Calculated properties

Task: estimate the DFT (r2SCAN) result for Zr4NiPt3Ge4 in Pm.
Answer: formation energy -1.02 eV atom⁻¹

In experiments on HgSe (F-43m), the formation enthalpy is -58.6 kJ/mol (sphalerite).
Task: estimate the DFT-LDA result for zinc-blende HgSe in F-43m.
Answer: formation energy -0.18 eV atom⁻¹

Task: estimate the r2SCAN+D3(BJ) result for Sn₃S₂Se₄ in P3m1.
Answer: formation energy -0.48 eV atom⁻¹

Task: estimate the optPBE-vdW result for SrAg₂IrF₈ in P2/m (remark: doubtful: it includes the strain energy of another functional's geometry).
Answer: formation energy -2.06 eV atom⁻¹

Q: What does r2SCAN+rVV10 give for SiP₄Se₇ in P3̄m1?
A: The formation energy is 0.08 eV atom⁻¹.

Task: estimate the DFT-LDA result for CsAlSe₃ in Cc (remark: doubtful: it includes the strain energy of another functional's geometry).
Answer: formation energy -0.94 eV atom⁻¹

Q: What does DFT (r2SCAN) give for Nb₄Sn₃ in I4/mmm?
A: The formation energy is -0.15 eV atom⁻¹.

Task: estimate the SevenNet-l3i5 (machine-learned potential) result for BaTiTe₃ in P3m1.
Answer: formation energy -0.89 eV atom⁻¹

Task: estimate the PET-OMAD-S (machine-learned potential) result for Al2Mo5 in C2/m.
Answer: formation energy -0.11 eV atom⁻¹

Q: What does PET-OMAD-S (machine-learned potential) give for ordered Ta₀.₅Nb₀.₅Pt₄ in Cmmm?
A: The formation energy is -0.34 eV atom⁻¹.

Task: estimate the rVV10 result for C₁₀H₄Sb₂S₂ in P2₁/c.
Answer: formation energy 0.35 eV atom⁻¹

Task: estimate the DFT (PBEsol) result for Pt₅Ni₄Co in P4/mmm.
Answer: formation energy -0.09 eV atom⁻¹